Computed values

Q: What does r2SCAN with half a core hole give for the O atom (of those within 4 Å) whose 1s level changes most at an O vacancy (charge 0) in amorphous oxide with a metal composition of In:Ga:Zn = 1:1:4 (remark: such values missed their lab check; a learned potential made the glass; some sites may ionize in a larger cell; some sites include a lasting rearrangement of the glass)?
A: The onset of the O K-edge absorption (where the cross-section reaches 0.25 Mb, with 1 eV broadening, calibrated to ZnO's measured peak, mean over 25 sites) is 531.65 eV, the onset of the O K-edge absorption (where the cross-section reaches 0.25 Mb, with 1 eV broadening, calibrated to ZnO's measured peak, lowest of 25 sites) is 530.98 eV, the onset of the O K-edge absorption (where the cross-section reaches 0.25 Mb, with 1 eV broadening, calibrated to ZnO's measured peak, highest of 25 sites) is 532.52 eV, the scatter (1σ) of the onset of the O K-edge absorption (over 25 sites) is 0.42 eV, the onset of the O K-edge absorption (where the cross-section reaches 0.25 Mb, with 1 eV broadening, calibrated to ZnO's measured peak, mean over the 5 sites where it's bonded to 1 Ga and 3 Zn) is 532.11 eV and the onset of the O K-edge absorption (where the cross-section reaches 0.25 Mb, with 1 eV broadening, calibrated to ZnO's measured peak, mean over the 3 sites where it's bonded to 2 In and 2 Zn) is 531.31 eV.

Q: What does r2SCAN+rVV10 give for the band of the N-H stretch of hydrogen-bonded NH bonded to Mo and Si (one mode per cell) at the reacting site after the step N-H* + Mo(NtBu)2(NMe2)2 → N-Mo(NtBu)2(NMe2)* + HNMe2 on β-Si3N4(0001) with NH2 and NH coverages of 6.0 and 6.0 nm⁻² (1.5 nm² surface cell) (remark: not checked against measurements; the product may have lower forms)?
A: The infrared intensity (per cell, field normal to the surface) is 63 km/mol.

Task: estimate the r2SCAN+rVV10 result for Te on S's site in wurtzite CdS (P63mc).
Answer: Bader charge of the Te atom (defect charge 0) -0.62 e

Q: What does RPBE ΔSCF on r2SCAN+rVV10 geometries give for a C atom (bonded to 3 H and C; C-C 1.49 Å; one of 4 alike) of intact adsorbed Ir(acac)3 on bare Ir(111) (coverage 0.63 per nm²) (remark: not checked against measurements)?
A: The core-level C 1s binding-energy shift (relative to C bonded to 3 H and C in gaseous Ir(acac)3, after adding the adsorbate-free surface's work function) is -0.09 eV.

Task: estimate the RPBE//rev-vdW-DF2 result for W(CH3)6 adsorbed on Si-terminated tetragonal WSi2(112) precovered with 4.8 CH3 per nm² (supercell area of 1.24 nm²) (remark: the same calculation in rev-vdW-DF2 missed its lab check on clean surfaces).
Answer: adsorption energy (negative if bound) 0.16 eV and change in adsorption energy from the clean surface (positive if weaker) -0.21 eV

Q: What does HSE06 on r2SCAN geometries give for an O atom (bonded to 3 In and 1 Zn; 2.74 Å from the defect) at interstitial H (charge -1; as a hydroxyl; nearest metals Zn at 2.6 Å, In at 2.7 Å, Ga at 2.8 Å, In at 2.9 Å and In at 2.9 Å) in amorphous oxide with a metal composition of In:Ga:Zn = 5:1:6 (remark: such values missed their lab check; a learned potential made the glass; it may ionize in a larger cell; metals trap two of the electrons, and in HSE06 such forms are almost never as stable as charge +1)?
A: The quadrupole coupling C_Q of ¹⁷O is -3.46 MHz.

Q: What does HSE06 (relaxed in HSE06) + transition-state theory with r2SCAN prefactors give for V_O defect in amorphous In-Ga-Zn oxide, In/Ga/Zn = 5/1/3 (remark: a learned potential made the glass; not checked against measurements)?
A: The standard deviation over samples of the activation energy of the defect's diffusivity (charge +2, 100 to 400 °C) is 0.20 eV.

Q: What does r2SCAN on HSE06 geometries give for a defect pair of a S-on-O substitution and a Mg-on-Si substitution in α-quartz silicon dioxide (charge -1, spin 1/2, about C1 symmetry, nucleus: O with 2 Si at 1.61 Å, 3.08 Å from the atom with the most spin)?
A: The quadrupole coupling eQVzz/h of ¹⁷O is -4.86 MHz and the net spin on the atom (in its Voronoi cell) is 0.011 electrons.

Task: estimate the DD-r2SCAN result for Ca on Y's site next to Si on Y's site in cubic Y2O3 (Ia-3) (in its lowest form at each charge) (remark: the supercell may bias an open shell's anisotropy; not checked against measurements).
Answer: slope of the formation energy with tensile biaxial strain in the (001) plane (charge +1, Fermi level at the valence band top, minimum over orientations) 54 meV/%, slope of the formation energy with tensile biaxial strain in the (001) plane (charge +1, Fermi level at the valence band top, maximum over orientations) 123 meV/%, slope of the formation energy with tensile strain under uniaxial stress along [110] (charge +1, Fermi level at the valence band top, minimum over orientations) 11 meV/% and slope of the formation energy with tensile strain under uniaxial stress along [110] (charge +1, Fermi level at the valence band top, maximum over orientations) 67 meV/%

Q: What does ωB97M-V/C-PCM//B3LYP-D4 give for the aqueous cleavage of the Ge-Ge bond of Ge(GeH3)2F-GeH3 (a cluster model of germanium) by OH⁻ (3 further explicit waters, etchant at 1 mol/L, associative path) (remark: this method missed its lab check; no saddle was found, so a constrained structure stands in for it)?
A: The Gibbs energy of the first transition state relative to the separated reactants (Ge-O forms, 25 °C) is 36.7 kJ/mol and the Gibbs energy of the second transition state relative to the separated reactants (Ge-Ge breaks, 25 °C) is 54.0 kJ/mol.

Q: What does LAK on r2SCAN geometries give for heavily doped GaSb (F-43m) with 3.12% substitution of Sb by C ([C] = 5.5×10²⁰ cm⁻³) (periodically arranged neutral impurities, cell dimensions from r2SCAN+rVV10 for the undoped crystal, no spin-orbit interaction) (remark: not checked against measurements)?
A: The number of free holes per dopant is 1.

Q: What does GGA-PBEsol give for the band of the bend of CH bonded to two C and Ru (the 5th highest in wavenumber of 6 such; 2 modes per cell) at the reacting site after the step RuCp2 → Ru(C5H5)* + C5H5* on bare Rh(111) (1.0 nm² cell) (remark: not checked against measurements; the product may have lower forms)?
A: The infrared intensity (per cell, field normal to the surface) is 0.2 km/mol.

Q: What does optB88-vdW//rev-vdW-DF2 give for the reaction SiCl2N(C(CH3)(NCH(CH3)2))(CH(CH3)2)* → iPr-amd* + SiCl2* on Ni/Si-terminated NiSi(010) (axes b < a < c) (iPr-amd: N,N'-diisopropylacetamidinate) (remark: not checked against measurements)?
A: The reaction energy (each species adsorbed separately) is -0.75 eV.

Q: What does CCSD(T)//ωB97X-D3(BJ) give for the gas-phase dipolar dissociation e⁻ + TiF4(NH3) → TiF4⁻ + NH3⁺ + e⁻ (remark: not checked against measurements)?
A: The thermochemical threshold energy at 0 K is 9.29 eV.

Q: What does r2SCAN+rVV10 give for polar orthorhombic (Pca21) Hf0.5Zr0.5O2 with Zn on 3.12% of the cation sites and compensating vacancies on 1.56% of the O sites (clamped to the polar phase's (111) plane at 0% biaxial strain, in its own lowest orientation, one quasi-random Zr16Hf15ZnO63 cell) (remark: not checked against measurements)?
A: The shortest edge of the pseudocubic cell is 5.043 Å, the middle edge of the pseudocubic cell is 5.073 Å and the longest edge of the pseudocubic cell is 5.248 Å.

Task: estimate the r²SCAN result for an O atom (bonded to 1 In and 3 Zn; 3.36 Å from the defect) at interstitial H (charge -1; as a hydroxyl; nearest metals Zn at 2.4 Å, Zn at 2.5 Å, In at 2.7 Å, In at 2.9 Å and In at 3.0 Å) in amorphous In-Ga-Zn oxide (In:Ga:Zn = 2:1:2) (remark: not checked against measurements; a learned potential made the glass; it may ionize in a larger cell; metals trap two of the electrons, and in HSE06 such forms are almost never as stable as charge +1; includes a lasting rearrangement of the glass; without the cell's charged background, about 0.2 eV higher per unit of positive charge; with the core hole its sign may differ).
Answer: initial-state O 1s binding-energy shift (relative to its element's mean in the defect-free film) 0.15 eV and initial-state O 1s binding-energy shift (relative to the same atom without the defect) -0.02 eV

Q: What does r2SCAN+rVV10 give for polar Pca2₁ HfO2 containing Y on 6.25% of cation sites together with compensating O-site vacancies on 1.56% of O sites (epitaxial constraint: polar phase (111), biaxial strain -1%, orientation of lowest energy for this phase, 1 SQS, Hf30Y2O63)?
A: The effective coordination number of Y is 6.4, the mean bond length of Y is 2.246 Å, the effective coordination number of Hf is 6.7, the mean bond length of Hf is 2.123 Å, the effective coordination number of O is 3.4 and the mean bond length of O is 2.127 Å.

Q: What does HSE give for a Rh-on-Hf substitution in hafnium zirconate (Pc, No. 7) (spin-polarized, total moment 0 μB at charge state -3 and 1 μB at charge state -4, not the lowest-energy structure but a metastable one at charge state -3) (remark: it has rearranged away from the named sites; one charge is never the lowest (negative U); the host also self-traps holes; such energies were too low in their lab check)?
A: The vertical emission energy if radiative (hole capture at charge -4) is 3.23 eV.

Task: estimate the r²SCAN result for a Ga atom (bonded to 4 O; to 5 O without the defect; 2.36 Å from the defect) at an O vacancy with one H 2.9 Å away (charge -1; as H on metal; the missing O was bonded to 4 Ga; the metals nearest to the vacant site are Ga at 1.4 Å, Ga at 1.5 Å, Ga at 2.4 Å, Ga at 3.5 Å and Ga at 3.8 Å) in amorphous indium-gallium oxide (1:5 In:Ga) (remark: not checked against measurements; a learned potential made the glass; metals trap two of the electrons, and in HSE06 such forms are almost never as stable as charge +1; without the cell's charged background, about 0.2 eV higher per unit of positive charge; with the core hole its sign may differ).
Answer: initial-state Ga 1s binding-energy shift (relative to its element's mean in the defect-free film) -0.20 eV and initial-state Ga 1s binding-energy shift (relative to the same atom without the defect) -0.26 eV

Q: What does GGA-PBEsol give for Ce-doped rocksalt Zn0.67Mg0.33O with Ce on 2.08% of cation sites and charge-compensating cation vacancies on 2.08% (cell and ions relaxed to zero stress, single Zn30Mg16CeO48 SQS cell) (remark: the same calculation in r2SCAN+rVV10 missed its lab check)?
A: The energy relative to the wurtzite phase is 47.1 meV per formula unit.

Task: estimate the HSE06 on r2SCAN geometries result for a Ga atom (bonded to 4 O at 1.84 to 1.89 Å) (the lower in coupling of 2 such) in amorphous gallium-zinc oxide (1:1 Ga:Zn) (defect-free, melt-quenched sample 4) (remark: such values missed their lab check; a learned potential made the glass).
Answer: quadrupole coupling C_Q of ⁷¹Ga -10.6 MHz

Q: What does PBEsol ΔSCF on r2SCAN+rVV10 geometries give for a C atom (bonded to 3 C and Pt) of intact adsorbed Pt(MeCp)Me3 on bare Co(0001) surface (1.19 nm⁻² coverage) (remark: not checked against measurements; at best metastable, as a reacted form is lower)?
A: The core-level C 1s binding-energy shift (relative to C bonded to 3 C and Pt in gaseous Pt(MeCp)Me3, after adding the adsorbate-free surface's work function) is -0.41 eV.

Q: What does r2SCAN with half a core hole give for an O atom (neighbours Ga at 1.94 Å (which has 4 O), Zn at 2.00 Å (4 O), Zn at 2.02 Å (3 O), Zn at 2.04 Å (4 O); 2.5 Å from the defect) at an O vacancy (charge 0; the missing O was bonded to 2 In and 2 Zn; nearest metals Zn at 1.6 Å, In at 1.9 Å, In at 2.4 Å, Zn at 2.6 Å and Ga at 3.3 Å) in amorphous oxide with a metal composition of In:Ga:Zn = 1:1:2 (remark: such values missed their lab check; a learned potential made the glass)?
A: The shift of the onset of the O K-edge absorption (relative to the same atom without the defect) is -0.32 eV and the shift of the centroid of the O K-edge absorption (relative to the same atom without the defect) is -0.26 eV.

Q: What does r2SCAN-D4/SMD//B3LYP-D4 give for the aqueous reaction between the HF2⁻ anion and Si(OH)3-CH2SiH3 (a cluster analogue of SiC or SiCO) that breaks the Si–C linkage (3 additional explicit water molecules, 1 M etchant, associative mechanism) (remark: this method missed its lab check)?
A: The Gibbs energy of the reactant complex relative to the separated reactants (25 °C) is 0.8 kJ/mol.